First-principles data

We ran r2SCAN on a neutral O vacancy in MnO (R-3m) (under +4.5% of biaxial strain in the (0001) plane, 32-atom cell) and found that its calculated widest band gap in the vicinity of the Fermi level is 0.977 eV and its calculated energy gap between occupied and unoccupied states is 0.977 eV. In experiments on undoped MnO (Fm-3m), the band gap is 3.6 eV (298 K).

When yttrium replacing cerium in cubic CeLaRu4 (F-43m, no. 216) (1 in 4) is calculated with PBE, the DOS near EF (about ±0.4 eV) is 1.679 states/eV per atom.